With PET-OMAD-S (machine-learned potential), we obtain for CuSbN2 in I-42d a lowest optical phonon at the zone centre (negative if imaginary) of 65.37 cm⁻¹.

Calculations on BaAgZn2 in Fm-3m with PBEsol yield a lowest optical phonon at the zone centre (negative if imaginary) of 57.13 cm⁻¹.

Calculations on SnGe6Si in P3m1 (at 1.5 GPa) with N12 yield a lowest optical phonon at the zone centre (negative if imaginary) of 41.92 cm⁻¹.

With HSE06, we obtain for wurtzite boron phosphide ((11-20) plane strained biaxially by +2.25%) a lowest optical phonon at the zone centre (negative if imaginary) of 226.3 cm⁻¹.